Mg3ZnTeSe3 (space group Imma) by DFT (r2SCAN) (remark: doubtful: the cell and its end members may not have kept one structure) -> alloy formation enthalpy from the Cmmm parent compounds Mg₃ZnTe₄ and Mg₃ZnSe₄ 29.80 meV/atom